First-principles data

Ge3AsP2 (C2/m) by perturbation theory (r2SCAN) -> ε<sub>∞</sub> (AMSET input) 9.7